When C13H9BrN2 in P-1 is calculated with HSE, the calculated energy band gap is 2.31 eV.
We ran r²SCAN on Li₄AgU₃S₈ in R3̄m and found that its calculated energy band gap is 0.00 eV.
When BaCu₂SiSe₃S in P1 is calculated with HSE, the calculated energy band gap is 2.13 eV.
We ran HSE on TiTeS in R3̄m and found that its calculated energy band gap is 0.00 eV.
When Ti₃Cu in P4/mmm is calculated with r²SCAN, the calculated energy band gap is 0.00 eV.
When WSI in F4̄3m is calculated with HSE, the calculated energy band gap is 1.90 eV.
When AgZnGaSe3 in Cm is calculated with HSE, the calculated energy band gap is 1.14 eV.
We ran r²SCAN on Ca₄Pd₃ in C2/m and found that its calculated energy band gap is 0.00 eV.
When Mo₆Ga₃₁ in P1̄ is calculated with r²SCAN, the calculated energy band gap is 0.00 eV.
When C10H2F4 in P21/c is calculated with HSE, the calculated energy band gap is 3.72 eV.
We ran HSE on CaIn₂Ge in P4/mmm and found that its calculated energy band gap is 0.00 eV.
When Rb₂Sn₂BiP in P3m1 is calculated with r2SCAN+rVV10, the calculated energy band gap is 0.00 eV.
When C₆H₁₂ClCuNO₅ in Cc is calculated with HSE, the calculated energy band gap is 3.75 eV.
When Zr₆Mn₂Au in Immm is calculated with r²SCAN, the calculated energy band gap is 0.00 eV.
When Mn₆O₁₁F in C2 is calculated with HSE, the calculated energy band gap is 0.00 eV.
We ran HSE on Rb4TeS in P4/mmm and found that its calculated energy band gap is 2.70 eV.
When Cs3K2PuF9 in P-3m1 is calculated with r2SCAN+U, the calculated energy band gap is 2.23 eV.
We ran r²SCAN on Co₅Al₂GeB₂ in P4/mbm and found that its calculated energy band gap is 0.00 eV.
We ran HSE on Be3(PO4)2·2H2O in C2/c and found that its calculated energy band gap is 7.91 eV.
When Ba₂CoTaO₆ in Immm is calculated with HSE, the calculated energy band gap is 2.43 eV.
When Ca₂In₉Sn in P4/mmm is calculated with r²SCAN, the calculated energy band gap is 0.00 eV.
We ran HSE on C₈H₈CoN₄O₂S₂ in P2₁/c and found that its calculated energy band gap is 2.76 eV.
When Ca2Co2O5 in P2/c is calculated with HSE, the calculated energy band gap is 2.32 eV.
We ran r²SCAN on IrPdSn₂ in Pmc2₁ and found that its calculated energy band gap is 0.00 eV.
We ran HSE on Cd₃BeSe₄ in P4̄3m and found that its calculated energy band gap is 2.12 eV.
We ran HSE on Tb₂O₂S in P3̄m1 (remark: 4f levels left out) and found that its calculated energy band gap is 4.06 eV.
We ran HSE on Fr2MnBr6 in Fm-3m and found that its calculated energy band gap is 1.31 eV.
We ran HSE on C₁₂H₁₂N₂O₈S in P1̄ and found that its calculated energy band gap is 4.17 eV.
We ran r²SCAN on Sr₃Cu₆P₅ in Pmmn and found that its calculated energy band gap is 0.00 eV.
When NaIF₆ in R3̄ is calculated with r²SCAN, the calculated energy band gap is 4.57 eV.
When LiFe₂OF₅ in Pc is calculated with HSE, the calculated energy band gap is 4.27 eV.
We ran HSE on C₆H₁₀Ba₂O₁₂S₂ in P2₁/m and found that its calculated energy band gap is 4.77 eV.